Simulation summary

Crystal & Space group & Case & Theory & Remark & Result \\
\hline
theta-alumina & - & vacancy–vacancy defect pair (V_O–V_Al), charge +2, spin 3/2, on the Al site with 4 O at a mean 1.77 Å and the O site with 3 Al at a mean 1.83 Å, about Cs symmetry, nucleus: Al with 6 O at 1.85 to 2.02 Å, 1.91 Å from the atom with the most spin, mean of 2 alike & HSE06 & the ground state is unsure & quadrupole coupling eQVzz/h of ²⁷Al 3.49 MHz; field-gradient asymmetry η 0.46; net spin on the atom (in its Voronoi cell) -0.005 electrons; net s spin on the atom (in its PAW sphere) -0.003 electrons; net p spin on the atom (in its PAW sphere) -0.005 electrons; net d spin on the atom (in its PAW sphere) -0.001 electrons \\
wurtzite aluminum nitride & P63mc & N–H defect pair (N_i–H_i), charge -1, spin 1/2, about Cs symmetry, nucleus: Al with 5 N at 1.92 to 1.99 Å, 1.94 Å from the atom with the most spin, mean of 2 alike & DD-PBE0 on HSE06 geometries & this charge is never the stable one & quadrupole coupling eQVzz/h of ²⁷Al 4.07 MHz; net spin on the atom (in its Voronoi cell) 0.003 electrons \\